r2SCAN gives Pt2Sc2O7 [Fd-3m] a ΔH$_f$ of -2.2 eV atom⁻¹.